Simulation summary

Q: What does r2SCAN+rVV10 with HSE06 band edges give for tetragonal BaTiO3 (110)/CuGaSe2 (110)?
A: The VBO (BaTiO3 − CuGaSe2) is -2.90 eV and the CBO (BaTiO3 − CuGaSe2) is -0.977 eV.

Task: estimate the r2SCAN+rVV10 with HSE06 band edges result for Fm-3m ScN(100) on Ia-3 La2O3(110).
Answer: VBO (ScN − La2O3) 2.41 eV and CBO (ScN − La2O3) -1.57 eV